{"compound": "tetragonal HgCuAgGeSe4", "space_group": "I-4, No. 82", "method": "r²SCAN+rVV10", "volume [Å3/atom]": 24.4}
{"compound": "trigonal In2YNdO6", "space_group": "P31m, No. 157", "method": "r²SCAN+rVV10", "volume [Å3/atom]": 14.4}
{"compound": "rhombohedral SnNa2GeI3Br3(11-23) surface", "space_group": "R3, No. 146", "method": "r²SCAN+rVV10", "specific surface energy [J m-2]": 0.22}
{"compound": "monoclinic CoCuSe2S2", "space_group": "P2_1/c, No. 14", "method": "r2SCAN meta-GGA", "volume [Å3/atom]": 16.4}
{"compound": "U2Fe2C3", "space_group": "C2/m", "method": "r2SCAN meta-GGA", "average 400–700 nm optical absorption per particle volume for a small spherical nanoparticle in water [μm² per μm³]": 14.7}
{"compound": "PbP2N4", "space_group": "Ama2", "method": "HSE06 hybrid DFT", "computed VBM–CBM gap [eV]": 4.19}
{"compound": "cubic TaPbBaKO6", "space_group": "F-43m, No. 216", "method": "G0W0 from r²SCAN, with spin-orbit coupling where it matters, at 300 K", "m*_DOS (electrons, G0W0) [m_0]": 0.61}
{"compound": "tetragonal Cu2KTe2", "space_group": "I4/mmm, No. 139", "method": "r2SCAN meta-GGA", "phonon-limited resistivity at 300 K along the most conductive direction (r2SCAN) [μΩ-cm]": 24.41, "resistivity ratio of the least conductive to the most conductive direction at the r2SCAN level": 17.59, "phonon contribution to the resistivity at 77 K (Ziman formula, r2SCAN meta-GGA) [μΩ-cm]": 7.69, "temperature coefficient of the phonon-limited resistivity at 300 K in r2SCAN [% per K]": 0.343, "τ_Drude (300 K, r2SCAN) [fs]": 13.9, "Drude plasma frequency calculated with r2SCAN [eV]": 3.15}
{"compound": "tetragonal AlAuO2", "space_group": "P4_2/mmc, No. 131", "method": "r²SCAN+rVV10", "computed VBM–CBM gap [eV]": 1.26}
{"compound": "tetragonal ZnHgTe2", "space_group": "I-42d, No. 122", "system": "temperature: 300", "method": "Boltzmann equation in r²SCAN", "isotropic average of the lattice thermal conductivity tensor at 300 K (Boltzmann transport, r2SCAN meta-GGA) [W/mK]": 1.09, "lattice thermal conductivity along the least conductive direction at 300 K (BTE, r2SCAN) [W/mK]": 1.08, "ratio of maximum to minimum directional lattice thermal conductivity at 300 K from the Boltzmann transport equation with the r2SCAN functional": 1.04, "mean relative phonon linewidth at 300 K (BTE, r2SCAN) [%]": 4.00, "ratio of coherence conductivity κ_c to total lattice thermal conductivity κ_L at 300 K (BTE with the r2SCAN functional) [%]": 8.00}
{"compound": "orthorhombic TiSiO4", "space_group": "Cmc2_1, No. 36", "method": "r2SCAN meta-GGA", "ρ_calc [g cm⁻³]": 3.50, "formation energy ΔE_cp relative to the most competing phases [meV/atom]": 139, "cohesive energy per atom [eV/atom]": 6.49}
{"compound": "V3BN", "space_group": "Cmcm", "method": "r2SCAN meta-GGA", "incompressibility [GPa]": 247}
{"compound": "hexagonal IrKO2", "space_group": "P6_3/mmc, No. 194", "method": "r2SCAN meta-GGA", "formation energy per atom [eV/atom]": -1.12}
{"compound": "LiAu", "space_group": "F-43m", "method": "HSE06 hybrid DFT", "volume [Å3/atom]": 25.8}
{"compound": "monoclinic RuAsSe", "space_group": "P2_1/c, No. 14", "system": "carriers: holes, per-atom: 0.1", "method": "r2SCAN meta-GGA", "r2SCAN superconducting transition temperature at a doping of 0.1 holes per atom [K]": 10.1, "anisotropic T_c at a doping of 0.1 holes per atom (r2SCAN) [K]": 10.8, "r2SCAN λ_ep at a hole doping of 0.1 h⁺/atom": 0.89, "r2SCAN ω_ln for hole doping of 0.1 per atom [meV]": 15.3}
{"compound": "tetragonal NiFeSi4", "space_group": "P4/mmm, No. 123", "method": "r2SCAN meta-GGA", "ρ_calc [g cm⁻³]": 4.93, "formation energy ΔE_cp relative to the most competing phases [meV/atom]": 29, "cohesive energy per atom [eV/atom]": 4.95, "Fermi-level density of states [per eV per atom]": 0.34}